Rb2ThAu2Se4 in C2/m, lattice parameters set to Rb2ThAu2Te4 values | r²SCAN | mean distance to the nearest neighbour: 2.885 Å | mean distance from the Se site to its first shell of neighbours: 2.594 Å
Ca5B3O9F in Cm, +1.5% uniaxial deformation along [010], cell otherwise fixed | r²SCAN | mean distance to the nearest neighbour: 1.691 Å | shortest distance from F to its first shell of neighbours: 2.362 Å | longest distance from F to its first shell of neighbours: 2.473 Å
Ti4CN2 in I4/mmm, lattice parameters set to Hf4CN2 values | r²SCAN | mean distance to the nearest neighbour: 2.191 Å | mean distance from the Ti site to its first shell of neighbours: 2.261 Å
Ba3As2O8 in R-3m, lattice parameters set to Ba3Ta2O8 values | r²SCAN | mean distance to the nearest neighbour: 1.922 Å | mean distance from the As site to its 4 nearest neighbours: 1.707 Å
Ti3NiN in Cmcm, lattice parameters set to Zr3NiN values | r²SCAN | mean distance to the nearest neighbour: 2.314 Å | mean distance from the Ti site to its 2 nearest neighbours: 2.229 Å
YScIn2N4 in P4mm, +2% (001) biaxial strain, out-of-plane dimension fixed | HSE | mean distance to the nearest neighbour: 2.255 Å | shortest distance from Y to its first shell of neighbours: 2.342 Å | longest distance from Y to its first shell of neighbours: 2.401 Å
AlSBr in C2/m, lattice parameters set to AlSCl values | r²SCAN+D3(BJ) | mean distance to the nearest neighbour: 2.254 Å | mean distance from the Br site to its first shell of neighbours: 2.245 Å
YCu3P in I4mm, on the lattice of YRh3P | GGA-PBEsol | mean distance to the nearest neighbour: 2.470 Å | mean distance from the Cu site to its first shell of neighbours: 2.365 Å
HfTiMnNi in P4mm, lattice parameters set to HfTiMnRh values | r²SCAN | mean distance to the nearest neighbour: 2.653 Å | mean distance from the Ni site to its 14 nearest neighbours: 2.890 Å
Co2NiGe2 in R3m, +1.6% uniaxial deformation along [11-20], cell otherwise fixed | r²SCAN | mean distance to the nearest neighbour: 2.352 Å | shortest distance from Ni to its first shell of neighbours: 2.356 Å | longest distance from Ni to its first shell of neighbours: 2.994 Å
In6AsSb5 in Pmm2, lattice parameters set to Ga6AsSb5 values | r²SCAN | mean distance to the nearest neighbour: 2.595 Å | mean distance from the In site to its 4 nearest neighbours: 2.624 Å
ZB GaAs, +4.5% uniaxial deformation along [001], cell otherwise fixed | r²SCAN | mean distance to the nearest neighbour: 2.491 Å | shortest distance from As to its first shell of neighbours: 2.491 Å | longest distance from As to its first shell of neighbours: 2.491 Å
BaSrGa4O8 in P-31m, on the lattice of BaSrAl4O8 | HSE | mean distance to the nearest neighbour: 1.936 Å | mean distance from the Ga site to its 4 nearest neighbours: 1.814 Å
Ta3Sb2 in R-3m, lattice parameters set to Sc3Sb2 values | r²SCAN | mean distance to the nearest neighbour: 2.894 Å | mean distance from the Ta site to its 11 nearest neighbours: 3.135 Å
NiAs-type TiAs in P63/mmc, shear strain of +4.5% between the [11-20] and [1-100] directions | r²SCAN | mean distance to the nearest neighbour: 2.589 Å | shortest distance from Ti to its first shell of neighbours: 2.589 Å | longest distance from Ti to its first shell of neighbours: 2.616 Å
Ba2Rh2Si3Ge3 in C2, -2.25% uniaxial deformation along [001], cell otherwise fixed | r²SCAN | mean distance to the nearest neighbour: 2.608 Å | shortest distance from Si to its first shell of neighbours: 2.379 Å | longest distance from Si to its first shell of neighbours: 2.684 Å
NiCoSi2 in P21, on the lattice of IrCoSi2 | r²SCAN | mean distance to the nearest neighbour: 2.367 Å | mean distance from the Ni site to its 13 nearest neighbours: 2.623 Å
Cu2SnSiO6 in Pmm2, lattice parameters set to Cu2SnGeO6 values | r²SCAN+D3(BJ) | mean distance to the nearest neighbour: 1.832 Å | mean distance from the Si site to its 4 nearest neighbours: 1.664 Å
K2HfCl2I4 in C2/m, +2.4% uniaxial deformation along [001], cell otherwise fixed | r²SCAN | mean distance to the nearest neighbour: 2.818 Å | shortest distance from Cl to its first shell of neighbours: 2.426 Å | longest distance from Cl to its first shell of neighbours: 2.426 Å
BaPb2V6O18 in C2, shear strain of +3% between the [001] and [010] directions | HSE | mean distance to the nearest neighbour: 1.767 Å | shortest distance from O to its first shell of neighbours: 1.619 Å | longest distance from O to its first shell of neighbours: 1.809 Å
γ-H4NBr, +1.5% uniaxial deformation along [100], cell otherwise fixed | HSE06+D3 | mean distance to the nearest neighbour: 1.254 Å | shortest distance from H to its first shell of neighbours: 1.032 Å | longest distance from H to its first shell of neighbours: 1.032 Å
GeP in P-3m1, lattice parameters set to SiP values | rev-vdW-DF2 | mean distance to the nearest neighbour: 2.328 Å | mean distance from the Ge site to its 4 nearest neighbours: 2.365 Å
SrCuYSe3 in P21/m, lattice parameters set to SrCuBiSe3 values | r²SCAN | mean distance to the nearest neighbour: 2.739 Å | mean distance from the Y site to its 6 nearest neighbours: 2.895 Å
Ta4Ti3 in P6/mmm, on the lattice of Ta4V3 | r²SCAN | mean distance to the nearest neighbour: 2.602 Å | mean distance from the Ti site to its 4 nearest neighbours: 2.485 Å